According to MACE-MPA-0+D3(BJ) (machine-learned potential), Li2ThBr6 (space group P-31m) has a softest optical mode frequency at q = 0 (negative if unstable) of 50.19 cm⁻¹.
According to MACE-MPA-0 (machine-learned potential), ZrSc3Ir6In4 (space group Pm) has an atomic volume of 19 Å^3/atom.
At the LDA level, neutral V_F in a sheet of Ti₂CF₂ (simulation box of 45 atoms) (remark: doubtful) shows a workfunction of 4.8 eV.
At the PBEsol level, the Fe₄Pt (110) surface (space group I4/m, no. 87) (film 13.8 angstroms in thickness) shows a workfunction of 4.0 eV.
At the r²SCAN level, In_Hg in MgHg₂S₃ (space group Imm2, no. 44) (substitution level 1/10) shows a cell length a of 4.164 angstrom, a length of lattice vector b of 12.42 angstrom, a c-axis length of 5.823 angstrom, an average distance from the dopant site to its 4 nearest neighbors of 2.500 angstrom and a per-atom volume change ΔV/V_0 of 1.147 %.
According to TM, a neutral H interstitial in ZrNbTe4 (space group P-3m1) (24-atom cell, from the pure elements) (remark: doubtful: it includes the strain energy of another functional's geometry) has an E_form of 0.0 eV.
According to HSE06, neutral Zr_Li in LiZrPdIn (space group F4̄3m, no. 216) (simulation box of 32 atoms) has a calculated HOMO-LUMO gap of 0.000 eV, a cell spin magnetic moment of 3 Bohr magnetons and a largest on-site spin moment of 1.088 Bohr magnetons.
At the HSE06 level, Bi_Sb in SrBeSbH (space group P3m1, no. 156) (substitution level 1/9) (remark: doubtful: it includes the strain energy of another functional's geometry) shows a substitutional energy of 0.6 eV.
At the r²SCAN+rVV10 level, As substituting for Al in Ti3AlC2 (space group P63/mmc) (1 in 8) shows a substitutional energy of -0.9 eV.
At the PET-OMat-S (machine-learned potential) level, SrSnCdSb2 (space group Cmc21) shows an atomic volume of 31 Å^3/atom.
According to BLYP, SrBi₂O₆ (space group P3̄1m, no. 162) has a calculated largest spacing between adjacent energy levels near the Fermi level of 1.369 eV and a calculated HOMO-LUMO gap of 1.369 eV. Experiment gives it an optical gap of 1.93 eV (diffuse reflectance).
At the optB88-vdW level, Lu_Sc (site 2 of 3) in ordered Sc₀.₃₇₅In₀.₂₅Al₀.₃₇₅N (space group P3m1, no. 156) (dopant: Lu, 16.7%) shows a calculated largest spacing between adjacent energy levels near the Fermi level of 1.326 eV and a calculated HOMO-LUMO gap of 1.326 eV.
At the LDA level, neutral V_Cl in Mn₂SCl₂ (space group C2/m, no. 12) (simulation box of 30 atoms) (remark: doubtful) shows a cell spin magnetic moment of 0.120 Bohr magnetons and a largest on-site spin moment of 4.575 Bohr magnetons.
According to HSEsol, the La₃Rh₂In₃ (010) surface (space group C2/m, no. 12) (film 4.8 angstroms in thickness) has a workfunction of 3.2 eV.
At the r²SCAN level, Ag_Ti in titanium(IV) oxide-II (space group Pbcn, no. 60) (substitution level 1/8) shows a substitutional energy of 11.6 eV.
At the BLYP level, the CaSc₂Zn₉ (100) surface (space group C2/m, no. 12) (film 12.8 angstroms in thickness) shows a workfunction of 2.9 eV.
At the PBEsol level, W₃MoCrN₅ (space group P3m1, no. 156) shows a DOS near E_F (about ±0.4 eV) of 0.617 states/eV per atom.
According to vdW-DF-C09, a neutral Y interstitial in YRuIn5 (space group P4/mmm) (28-atom cell) has a DOS near E_F (about ±0.4 eV) of 0.422 states/eV per atom.
At the r²SCAN level, a neutral F interstitial in NaGaGeO4 (space group I-4) (35-atom cell, from the pure elements) shows an E_form of -0.3 eV.
According to PBEsol, neutral V_Ga in a sheet of GaSF (simulation box of 48 atoms) (remark: doubtful) has an E_vac − E_CBM of 6.4 eV.
At the HSE06 level, Re_Ti in AlB2-type titanium diboride (space group P6/mmm, no. 191) (substitution level 1/8) shows a DOS near E_F (about ±0.4 eV) of 0.198 states/eV per atom.
According to r²SCAN+SOC, the RhCu₅ (101) surface (space group P4/mmm, no. 123) (film 10.0 angstroms in thickness) has a workfunction of 4.6 eV.
At the HSE12s level, the MgTaGe (100) surface (space group P4/nmm, no. 129) (film 11.9 angstroms in thickness) shows a calculated E_g of 0.0 eV.
At the r²SCAN level, P_Sn in stannite copper cadmium tin sulphide (space group I4̄2m, no. 121) (substitution level 1/4) shows a cell length a of 5.565 angstrom, a c-axis length of 10.75 angstrom, an average distance from the dopant site to its 4 nearest neighbors of 2.249 angstrom and a per-atom volume change ΔV/V_0 of -1.833 %.
At the PBEsol level, L12 TiPd₃ (space group Pm3̄m, no. 221) shows a DOS near E_F (about ±0.2 eV) of 0.562 states/eV per atom and an average Fermi velocity of 2.061 10⁵ m/s.
At the HSE06 level, Pd_Pt (site 1 of 5) in VPt₁₄Zn (space group P4/mmm, no. 123) (substitution level 1/28) (remark: doubtful: it includes the strain energy of another functional's geometry) shows a substitutional energy of -0.3 eV.
According to PBEsol, neutral V_As in TiRh₅As (space group P4/mmm, no. 123) (28-atom supercell, elemental reference states) has an E_form of 4.1 eV.
According to PBEsol, Au_Si in beta-zirconium monosilicide (space group Cmcm, no. 63) (substitution level 1/12) has a substitutional energy of 1.0 eV.
According to PBEsol, VW₂CN₂ (space group P6̄m2, no. 187) has a DOS near E_F (about ±0.2 eV) of 0.333 states/eV per atom, a Voigt–Reuss–Hill shear modulus of 267.6 GPa, a Young's modulus (Voigt–Reuss–Hill average) of 652.6 GPa, a second-order elastic constant C11 of 736.6 GPa, a second-order elastic constant C12 of 194.6 GPa and a second-order elastic constant C13 of 182.0 GPa.
At the PBEsol level, neutral Cu_Co in CoAgCu (space group C2/m, no. 12) (simulation box of 36 atoms) shows a DOS near E_F (about ±0.4 eV) of 0.772 states/eV per atom, a degree of spin polarisation around E_F of -53.74 %, a cell spin magnetic moment of 17.34 Bohr magnetons and a largest on-site spin moment of 1.630 Bohr magnetons.
According to MACE-MPA-0 (machine-learned potential), neutral Ca_La in CaLa₂CoBi (space group P4/mmm, no. 123) (30-atom supercell, elemental reference states) has an E_form of 0.4 eV.
According to r²SCAN, the monoclinic zinc molybdenum oxide (001) surface (film 4.9 angstroms in thickness) has an E_vac − E_CBM of 4.5 eV.